Calculated properties

Zn2HgSeTe2 (I-4m2) / DFT (PBEsol) / shear modulus (Hill average): 20.59 GPa / Young's modulus (Hill average): 54.46 GPa / elastic constant C11: 83.95 GPa / elastic constant C12: 27.22 GPa / elastic constant C13: 42.65 GPa